When an O vacancy with added NH near the interface of nitrided SiO2 on the polar faces of 4H-SiC (0.9 Å into the amorphous SiO2 from interface 1, the Si face, (0001), of 4H-SiC against nitrided SiO2) is calculated with hybrid DFT (HSE06) (remark: one site in one model; the passivant doesn't stay bonded at the defect; its rebonding leaves an atom further out short of a bond), the total spin moment in charge state +1 is 1 Bohr magnetons and the maximum Hirshfeld spin moment on a single atom (Si), charge state +1 is 0.56 Bohr magnetons.